Compound; Space group; Method; Result
orthorhombic LiFeF4; Pbcn; HSE06 hybrid DFT; "computed direct band gap 5.34 eV; ρ_calc 3.68 g cm⁻³"
orthorhombic NaPbBiTe3; Imm2; HSE06 hybrid DFT; computed direct band gap 0.40 eV
trigonal CsTaI6; P-31c; HSE06 hybrid DFT; computed direct band gap 1.87 eV
Cs4PdBr2; Cmmm; r2SCAN+rVV10; computed direct band gap 1.04 eV
monoclinic MgB2O4; C2; r2SCAN0; "computed direct band gap 10.39 eV; ρ_calc 3.40 g cm⁻³"
monoclinic RbCo3O6; C2/m; r2SCAN+U; computed direct band gap 1.78 eV
monoclinic RhSCl; P21/m; r2SCAN+rVV10; computed direct band gap 1.12 eV
tetragonal CoMnS2; I-42d; r2SCAN+rVV10; computed direct band gap 0.89 eV